Computed values

* gaudefroyite (Ca4Mn3O3(BO3)3(CO3)): r2SCAN+U electrons per atom (filled shells, O 2p) 5.1, band centre from the valence band top (filled shells, O 2p) -4.10 eV
* Mg6CrO8 (Fm-3m): r2SCAN+U electrons per atom (filled shells, Cr 3d) 3.9, band centre from the valence band top (filled shells, Cr 3d) -2.99 eV, electrons per atom (filled shells, O 2p) 5.4, band centre from the valence band top (filled shells, O 2p) -2.68 eV
* YAu3Ga3 (P2_1/m): DFT-r2SCAN electrons per atom (filled shells, Ga 4p) 2.2, band centre from the Fermi level (filled shells, Ga 4p) -3.70 eV
* Ca5Mn3Cl16 (Cm): r2SCAN+U+rVV10 electrons per atom (filled shells, Mn 3d) 5.2, band centre from the valence band top (filled shells, Mn 3d) -2.66 eV, electrons per atom (filled shells, Cl 3p) 5.7, band centre from the valence band top (filled shells, Cl 3p) -2.07 eV